Simulation summary

r2SCAN meta-GGA gives Ta4MnSi (P4/mcc) a 5d orbital population per Ta atom (occupied states) of 4.0, a tantalum 5d band centre (filled states only, Fermi level at zero) of -2.17 eV, a 3d orbital population per Mn atom (occupied states) of 5.7, a manganese 3d band centre (filled states only, Fermi level at zero) of -2.25 eV, a 3p orbital population per Si atom (occupied states) of 3.0 and a silicon 3p band centre (filled states only, Fermi level at zero) of -4.17 eV.

r2SCAN meta-GGA gives Rb3YTa2O8 (P-3m1) a NN Ta–O separation of 1.80 angstrom, a NN Y–O separation of 2.27 angstrom and a NN Rb–O separation of 2.64 angstrom.

r2SCAN meta-GGA gives monoclinic La8RuRh2 (C2/m, #12) an optical absorption per unit volume of a small spherical particle in water between 400 and 700 nm of 19 μm²/μm³ and an optical absorption per unit volume of a small spherical particle in water between 700 and 1350 nm of 5.1 μm²/μm³.

r2SCAN meta-GGA gives Ca12Cu6Al (Im-3) an incompressibility of 28 GPa.